Simulation summary

compound	system	theory	remark	Ta 4f7/2 binding energy shift relative to the substrate peak [eV]	initial-state contribution to the substrate-referenced tantalum 4f7/2 binding-energy shift [eV]	ΔBE_final(Ta 4f7/2) vs. substrate peak [eV]
clean, distorted cubic TaN(100) surface	surface Ta atom (bonded to H and 5 N; 0.5 Å below the adsorbate-free surface's top heavy atom) beside adsorbed atomic H, surface concentration Γ = 0.65 nm⁻²	r2SCAN ΔSCF on r2SCAN+rVV10 geometries	its lab check passed, but had no case like this; the thin slab distorts; the surface is metastable, as it has a lower form; the slab is probably too thin, so it may be 0.4 eV off	-0.29	-0.43	0.14